Formula & System & Theory & Remark & Result \\
\hline
reaction C6H6* → cyclo[CCHCHCHCHCH]* + H* on Si-terminated Mo3Si(110) precovered with 17.7 Si per nm² & surface cell area 1.35 nm² & RPBE//rev-vdW-DF2 & the search may have missed a lower arrangement of the layer & apparent activation barrier, referenced to the gas-phase reactant 1.22 eV; change in apparent activation energy relative to the clean surface, both measured from the gas phase -0.08 eV \\
reaction Ru(acac)2(CO)2* → Ru(CH3C(O)CC(CH3)O)(acac)(CO)2* + H* on Al-terminated RuAl(100) precovered with 2.5 CH3 per nm² & 1.61 nm² cell, acac: acetylacetonate & r2SCAN+rVV10//rev-vdW-DF2 & the same calculation in rev-vdW-DF2 missed its lab check on clean surfaces' barriers; the barrier may be far too high, as the path may not begin at the reactant's lowest pose; any barrier to entering the layer is left out & apparent activation barrier, referenced to the gas-phase reactant -2.89 eV \\
elementary step MoF5* → MoF4* + F* on the Si termination of tetragonal MoSi2(112) at 5.6 nm⁻² I precoverage & surface cell area 1.24 nm² & RPBE//rev-vdW-DF2 & the surface itself rearranges; the layer rearranges into a higher form than its reference, and a lower one may exist; the search may have missed a lower arrangement of the layer; further bonds break past the saddle & apparent activation barrier, referenced to the gas-phase reactant 1.88 eV \\
Ir(cod)(Cp)* → Ir(cyclo-CCHCHCHCH)(cod)* + H* step on Ir(211) & cod: 1,5-cyclooctadiene & r2SCAN+rVV10//rev-vdW-DF2 & the same calculation in rev-vdW-DF2 missed its lab check; the barrier may be far too high, as the path may not begin at the reactant's lowest pose; DFT didn't follow the whole path & apparent activation barrier, referenced to the gas-phase reactant -3.42 eV \\
reaction SiH3CH3* → CH3* + SiH3* on Si-terminated PtSi(011) (axes b < a < c) precovered with 17.7 Pt per nm² & surface cell area 1.58 nm² & rev-vdW-DF2 & this method missed its lab check on clean surfaces' barriers; only an estimate, as no saddle converged & apparent activation barrier, referenced to the gas-phase reactant 0.17 eV \\
bond cleavage in H2O* yielding OH* and H* on the (110) facet of Mo after preadsorption of 2.3 C5H4Et per nm² & surface cell area 1.75 nm² & r2SCAN+rVV10//rev-vdW-DF2 & the same calculation in rev-vdW-DF2 missed its lab check on clean surfaces' barriers; any barrier to entering the layer is left out & apparent activation barrier, referenced to the gas-phase reactant -0.26 eV \\
reaction Rh(EtCp)(chd)* → Rh(cyclo[C(CHCH3)CHCHCHCH])(chd)* + H* on Rh(100) & chd: 1,3-cyclohexadiene & RPBE//rev-vdW-DF2 & - & apparent activation barrier, referenced to the gas-phase reactant 0.58 eV \\
bond scission in Co(CH2CHCH2)(CO)3* to give Co(CO)3* and CH2CHCH2* on Si-terminated CoSi2(111) with a pre-existing Co adlayer of 6.1 atoms per nm² & surface cell area 1.49 nm² & rev-vdW-DF2 & this method missed its lab check on clean surfaces' barriers; the barrier may be far too high, as the path may not begin at the reactant's lowest pose; a lower path, on which other bonds change too, may exist; only an estimate, as no saddle converged & apparent activation barrier, referenced to the gas-phase reactant -1.78 eV \\
the reaction CH3CH2OH* → CH2CH2OH* + H* on Ru(0001) precovered with 2.5 acac per nm² & 1.59 nm² cell, acac: acetylacetonate & RPBE//rev-vdW-DF2 & any barrier to entering the layer is left out & apparent activation barrier, referenced to the gas-phase reactant 1.27 eV \\
SiH3Cl* → SiH2Cl* + H* step on Si-terminated TaSi2(10-12) at a CH3 precoverage of 7.9 nm⁻² & surface cell area 1.53 nm² & rev-vdW-DF2 & this method missed its lab check on clean surfaces' barriers; the layer has a lower arrangement that the search missed; the surface itself rearranges; any barrier to entering the layer is left out & apparent activation barrier, referenced to the gas-phase reactant -0.31 eV \\
SiCl4* → SiCl3* + Cl* step on Ni-terminated δ-Ni2Si(100), indexed with b < a < c, at an O precoverage of 7.6 nm⁻² & surface cell area 1.05 nm² & rev-vdW-DF2 & this method missed its lab check on clean surfaces' barriers; the layer has a lower arrangement that the search missed; the surface itself rearranges; counts from the reactant's rearranged layer; may include a further rebuilding of the surface; any barrier to entering the layer is left out & apparent activation barrier, referenced to the gas-phase reactant -0.04 eV \\
surface step SiH3CH3* → CH3* + SiH3* on Si-terminated C54-TiSi2(111) with a preadsorbed Cl coverage of 10.3 nm⁻² & surface cell area 1.36 nm² & RPBE//rev-vdW-DF2 & the layer has a lower arrangement that the search missed; the barrier may be too high, as the path starts above the reactants' lowest state; the surface itself rearranges; counts from the reactant's rearranged layer; the top may be too high, as its layer is in a higher form than the reactant's; may include a further rebuilding of the surface & apparent activation barrier, referenced to the gas-phase reactant 4.22 eV \\
reaction I2* → 2 I* on Si-terminated MnP-type RhSi(011) (axes b < a < c) precovered with 17.7 F per nm² & surface cell area 1.58 nm² & optB88-vdW//rev-vdW-DF2 & the same calculation in rev-vdW-DF2 missed its lab check on clean surfaces' barriers; the surface itself rearranges; the layer rearranges into a lower form than its reference; may include a further rebuilding of the surface; only an estimate, as no saddle converged & apparent activation barrier, referenced to the gas-phase reactant 2.95 eV \\
reaction NiCp(NO)* → Ni(cyclo[CCHCHCHCH])(NO)* + H* on Al/Ni-terminated NiAl(110) precovered with 22.4 Ni per nm² & surface cell area 0.94 nm² & rev-vdW-DF2 & this method missed its lab check on clean surfaces' barriers; the surface itself rearranges; the layer rearranges into a higher form than its reference, and a lower one may exist & apparent activation barrier, referenced to the gas-phase reactant -2.63 eV \\
elementary step SiH2I2* → SiHI2* + H* on the Si termination of tetragonal WSi2(112) at 5.6 nm⁻² I precoverage & surface cell area 1.24 nm² & rev-vdW-DF2 & this method missed its lab check on clean surfaces' barriers; the layer has a lower arrangement that the search missed; the barrier may be too high, as the path starts above the reactants' lowest state; the surface itself rearranges; the layer rearranges into a higher form than its reference, and a lower one may exist; may include a further rebuilding of the surface; a lower path, on which other bonds change too, may exist & apparent activation barrier, referenced to the gas-phase reactant 1.82 eV \\
the reaction SiI3OCH3* → CH3O* + SiI3* on Si-terminated HfSi(210) (axes b < c < a) & - & RPBE//rev-vdW-DF2 & the path may rise further; it probably has a faster way to split; only an estimate, as no saddle converged & apparent activation barrier, referenced to the gas-phase reactant -0.85 eV \\
the reaction Si2Cl6* → 2 SiCl3* on Si-terminated NbSi2(10-12) precovered with 7.8 Cl per nm² & 1.53 nm² cell & r2SCAN+rVV10//rev-vdW-DF2 & the same calculation in rev-vdW-DF2 missed its lab check on clean surfaces' barriers; the surface itself rearranges; counts from the reactant's rearranged layer; the top may be too high, as its layer is in a higher form than the reactant's; only an estimate, as no saddle converged & apparent activation barrier, referenced to the gas-phase reactant 4.62 eV \\
hydrogen loss from adsorbed cyclo[CH2CH2CH2CH2CH2CH2CH2CH2] forming cyclo[CH2CH2CH2CH2CH2CH2CH2CH]* and H* on Al/Cu-terminated θ-CuAl2(101) & - & RPBE//rev-vdW-DF2 & - & apparent activation barrier, referenced to the gas-phase reactant 2.15 eV \\
reaction TiCpCl3* → Ti(cyclo[CCHCHCHCH])Cl3* + H* on Al-terminated Al3Ti(110) precovered with 7.1 CH3 per nm² & surface cell area 1.4 nm² & RPBE//rev-vdW-DF2 & the layer has a lower arrangement that the search missed; the search may have missed a lower arrangement of the layer; the layer is metastable & apparent activation barrier, referenced to the gas-phase reactant 4.08 eV \\
Ta(CH3)3Cl2(ads) → Ta(CH2)(CH3)2Cl2(ads) + H(ads) on Al3Ta(110) (Al termination, Cl precoverage 7.2 nm⁻²) & surface cell area 1.4 nm² & rev-vdW-DF2 & this method missed its lab check on clean surfaces' barriers; the layer has a lower arrangement that the search missed; the surface itself rearranges; counts from the reactant's rearranged layer; may include a further rebuilding of the surface; a lower path may have been missed & apparent activation barrier, referenced to the gas-phase reactant 0.91 eV \\